DFT results

We ran r²SCAN+rVV10 on As2Ga2ORb2 (C2/m, monoclinic) and found that its mean electron mass is 0.30 m_e.